Computed values

formula  symmetry  case  theory  remark  result
KMn4Se8  R-3m  -  Boltzmann equation in r2SCAN  without scattering by electrons or spins; metallic, and in good metals electrons carry most of the heat; the lattice part leaves out scattering by electrons, so may be too high  κ_L,max/κ_L,min at 300 K (r2SCAN, BTE) 12.57; smallest principal value of the lattice thermal conductivity tensor at 300 K from the Boltzmann transport equation with r²SCAN 0.22 W/m-K; Tr(κ_L)/3 at 300 K from DFT (r2SCAN) and the Boltzmann transport equation 1.88 W/m-K
γ-Ca2SiO4  Pnma  -  HSE06  -  net spin moment 0.0 μB/atom
GaScO₃  C2/m  temperature: 300  Boltzmann equation in r2SCAN  -  κ_l,avg at T = 300 K (r²SCAN) 22.47 W/m-K; smallest principal value of the lattice thermal conductivity tensor at 300 K from the Boltzmann transport equation with r²SCAN 16.17 W/m-K; κ_L,max/κ_L,min at 300 K (r2SCAN, BTE) 2.03; mean relative phonon linewidth at 300 K (r2SCAN) 1.0 %; proportion of κ_L due to wave-like phonon tunnelling at 300 K (Boltzmann equation, r2SCAN) 1.31 %
InGeTe3  P-31m  -  strained cells' levels (r2SCAN, without spin-orbit coupling)  -  deformation potential E_def of the valence band 2.0 eV
SnZn₂SiN₄  Pmn2₁  -  r2SCAN  -  crystallographic density D_x 5.90 g/cm³; E_hull (compound itself excluded from the hull) 21 meV/atom; cohesion energy 4.26 eV per atom
Ni4Ta2O9  P-3c1  -  r2SCAN+U  -  MFP above which phonons contribute half of κ_L at 300 K from the Boltzmann transport equation with r²SCAN+U 83.5 nm; 4-phonon to total scattering rate ratio τ_4ph⁻¹/τ_tot⁻¹ for heat-carrying modes (phonon BTE, r2SCAN+U, 300 K) 4.7 %; increase in κ_L for isotopically pure versus natural material at 300 K in r2SCAN+U 0.92 %
MgCu₂GeSe₄  Pmn2₁  -  DD-RSH-CAM with spin-orbit coupling  -  theoretical energy band gap 1.8 eV
Ni₇Gd₃B₂  P6₃/mmc  (0001) surface plane  r2SCAN  -  surface formation energy 1.5 J/m2
ScHf2Sb  I-4  -  r2SCAN  -  formation energy -0.5 eV per atom
Li6Au3Tl  P21/m  wavelength: 1240, thickness: 10  r2SCAN, for the best-conducting or the mean polarisation  -  lowest plasmon energy for the most conductive or the average polarisation 8.60 eV
SnHfO₄  Cmmm  -  r2SCAN+U  -  lattice thermal conductivity along the a axis at 300 K from the Boltzmann transport equation with r2SCAN+U 27.13 W/m-K; b-axis κ_L at 300 K from the phonon BTE with r2SCAN+U 25.41 W/m-K; phonon thermal conductivity in the c direction at 300 K from the BTE with r2SCAN+U force constants 46.77 W/m-K; lattice thermal conductivity along the most conductive direction at 300 K (BTE, r2SCAN+U) 46.77 W/m-K; MFP above which phonons contribute half of κ_L at 300 K from the Boltzmann transport equation with r²SCAN+U 75.7 nm; orientation-averaged κ_ph at 300 K with all elements monoisotopic (Boltzmann transport, r2SCAN with a Hubbard U correction) 33.73 W/m-K
CoHfGe  Pnma  -  r2SCAN  -  shear modulus 78 GPa; Young's modulus 202 GPa